Calculations on Na$_{4}$K$_{4}$Si$_{3}$GeAs$_{8}$ (#5) with PBE yield an E$_{mix}$ (ref. KNaGeAs$_{2}$ and KNaSiAs$_{2}$, both Ima2) of 0.532 meV per atom. Calculations on Na$_{4}$K$_{4}$SiGe$_{3}$As$_{8}$ (#5) with TPSS (remark: doubtful: it includes the strain energy of another functional's geometry) yield an E$_{mix}$ (ref. KNaGeAs$_{2}$ and KNaSiAs$_{2}$, both Ima2) of 0.652 meV per atom.